DFT results

compound, space group, system, theory, result
Al2GaCo3(110) surface, "P4/mmm, #123", terminated by Al2GaCo3 over Al2GaCo3, DFT-r2SCAN, moment within spheres of topmost atoms (Co) 1.26 μB
CoVSi(210) surface, "Pnma, #62", terminated by Si over V, DFT-r2SCAN, moment within spheres of topmost atoms (V) 1.31 μB
ilmenite-type TiNiO3(0001) surface, -, terminated by Ni over 3 O, r2SCAN+U, moment within spheres of topmost atoms (Ni) 1.59 μB
MoCu3La4O12(100) surface, "P21/m, #11", "terminated by O over Cu, MoO4 and 2 O", DFT-r2SCAN, moment within spheres of topmost atoms (Cu) 0.59 μB
ScGdO3(10-10) surface, "P63/mmc, #194", terminated by ScO2 over Gd2O2, DFT-r2SCAN, moment within spheres of topmost atoms (Gd) 6.84 μB
AuCu3-type In3U(110) surface, -, terminated by a half-occupied layer of In over UIn, DFT-r2SCAN, moment within spheres of topmost atoms (U) 2.76 μB
PtNi3(110) surface, "Pmmm, #47", terminated by PtNi3 over PtNi3, DFT-r2SCAN, moment within spheres of topmost atoms (Ni) 0.95 μB; moment within spheres of topmost atoms (Pt) 0.31 μB
Cr5ZrP3(100) surface, "P21/m, #11", terminated by Cr over P, DFT-r2SCAN, moment within spheres of topmost atoms (Cr) 3.46 μB
L12 Co3Ta(110) surface, "Pm-3m, #221", terminated by a half-occupied layer of Co over TaCo, DFT-r2SCAN, moment within spheres of topmost atoms (Co) 1.70 μB
UCr5P3, P21/m, "(10-1) surface, ending in U over 2 Cr", DFT-r2SCAN, moment within spheres of topmost atoms (U) 2.41 μB; moment within spheres of topmost atoms (Cr) 3.28 μB
Na2UO5B(100) surface, "Cmcm, #63", terminated by Na (out of NaO) over O (out of NaO) and UO3B, r2SCAN+U, moment within spheres of topmost atoms (U) 0.79 μB
grattarolaite (Fe3O7P), -, "(11-20) facet, terminated by a half-occupied layer of FeO over a half-occupied layer of FeO and O", r2SCAN+U, moment within spheres of topmost atoms (Fe) 3.67 μB
NpCuKS3(010) surface, "Cmcm, #63", terminated by K over 2 S, DFT-r2SCAN, moment within spheres of topmost atoms (Np) 2.97 μB
C30H28CuN8O6S2(1-11) surface, "P-1, #2", "terminated by H (out of C2H2) over H (out of CH), O, a half-occupied layer of C4H6, H, C (out of CH), H, H2N, C2H (out of C2H2) and C", r2SCAN+rVV10, moment within spheres of topmost atoms (Cu) 0.65 μB
AgCa5O6(131) surface, "C2/m, #12", terminated by AgCa5O6 over AgCa5O6, DFT-r2SCAN, moment within spheres of topmost atoms (Ag) 0.33 μB
Eu4OBr6, P63mc, "(10-10) surface, ending in Br over 2 Br", r2SCAN+rVV10, moment within spheres of topmost atoms (Eu) 6.68 μB
V12O29(100) surface, "C2/m, #12", terminated by a half-occupied layer of O over O and O, DFT-r2SCAN, moment within spheres of topmost atoms (V) 0.01 μB
pyroxene NaGe2VO6(110) surface, -, terminated by GeO over O, r2SCAN+U, moment within spheres of topmost atoms (V) 0.71 μB
MnLaSiN(001) surface, "P4/nmm, #129", terminated by N over La, DFT-r2SCAN, moment within spheres of topmost atoms (Mn) 2.77 μB
Al2CoMn(110) surface, "P4/mmm, #123", terminated by a half-occupied layer of Al over MnCo, DFT-r2SCAN, moment within spheres of topmost atoms (Mn) 3.82 μB; moment within spheres of topmost atoms (Co) 0.60 μB
GdTe2, P4/nmm, "(100) surface, ending in half a plane of GdTe2 over GdTe2", r2SCAN+rVV10, moment within spheres of topmost atoms (Gd) 7.04 μB
AmSb(100) surface, "Fm-3m, #225", terminated by AmSb over AmSb, r2SCAN+rVV10, moment within spheres of topmost atoms (Am) 6.45 μB
Fe2O3H3Cl(110) surface, "C2/m, #12", terminated by a half-occupied layer of Fe over H, r2SCAN+U, moment within spheres of topmost atoms (Fe) 3.30 μB
MoInO4(100) surface, "P21/c, #14", terminated by O over Mo, r2SCAN+U, moment within spheres of topmost atoms (Mo) 0.41 μB